trigonal ordered Si0.5Ge0.5 (P-3m1, #164), -4.5% [0001] uniaxial strain, lateral dimensions fixed / B3LYP / calculated smallest direct gap: 1.247 eV
AgFe11O17 (Cm) / PBE+U / formation energy: -1.58 eV per atom
trigonal In2AlAs3 (P3m1, #156) / PET-OMat-S (machine-learned potential) / volume: 27.5 Å³ per atom
orthorhombic PdPtSn8 (C222, #21), -1.5% uniaxial strain parallel to [100] / GGA-PBEsol / density of states within about 0.2 eV of the Fermi level: 0.363 states/eV per atom / energy relative to the unstrained cell: 1.716 meV/atom / uniaxial stress, positive in tension: -1.489 GPa